First-principles data

* Al2B4SbAs5 (Cm): SevenNet-l3i5 (machine-learned potential) (remark: without LO-TO splitting) highest Γ-point phonon frequency 682 cm-1
* Sc2PdGa2 (Amm2): MACE-MPA-0 (machine-learned potential) (remark: without LO-TO splitting) highest Γ-point phonon frequency 240 cm-1
* VRu3 (Imm2): PET-OMat-S (machine-learned potential) (remark: without LO-TO splitting) highest Γ-point phonon frequency 240 cm-1
* Cd4HgZnTe6 (P3m1): PET-OMAD-S (machine-learned potential) (remark: without LO-TO splitting) highest Γ-point phonon frequency 180 cm-1
* Ni2FeGaN (P4/mmm): PET-OMat-S (machine-learned potential) (remark: without LO-TO splitting) highest Γ-point phonon frequency 601 cm-1
* SnMgSSe, 2D slab, biaxial strain ε_∥ = +2.25%: GGA-PBEsol (remark: without LO-TO splitting) highest Γ-point phonon frequency 403 cm-1
* Mo3PtS4Te4 (R3m): MACE-MPA-0 (machine-learned potential) (remark: without LO-TO splitting) highest Γ-point phonon frequency 385 cm-1
* NaSbTe2 (C2/c): DFT-LDA (remark: without LO-TO splitting) highest Γ-point phonon frequency 191 cm-1